formula & symmetry & case & method & conduction band minimum below the vacuum level [eV] \\
\hline
K3VO4 & I-42m, tetragonal & (100) face, 11.1 Å thick film & r²SCAN+rVV10 & 1.04 \\